Computed values

compound	method	remark	reaction energy with each species adsorbed separately [eV]
surface reaction CH2CHCH2O* + O* ⟶ CHCHCH2O* + OH* on the Co(0001) slab	optB88-vdW//rev-vdW-DF2	not checked against measurements	0.40
formation of CHCHCHC* and C* from CCHCHCHC* on the Si-terminated (021) facet of TiSi2 in the C49 structure (axis convention a < c < b)	optB88-vdW//rev-vdW-DF2	not checked against measurements	-0.28